Calculated properties

Hf_Si defect near the orthorhombic Hf0.5Zr0.5O2(100)/amorphous SiO2 interface, 6.0 Å into the amorphous SiO2 from interface 2, at a site bonded to 4 O by HISS (remark: one site in one model; shallow levels aren't counted) → stable charge across the gap of orthorhombic Hf0.5Zr0.5O2 0.00 e